Calculated properties

At the DFT (PBE) level, Al2Ru3Si (No. 164) (remark: doubtful: it includes the strain energy of another functional's geometry) shows an energy relative to the composition-weighted average of RuAl and RuSi in their Pm-3m forms of -53.34 meV atom⁻¹.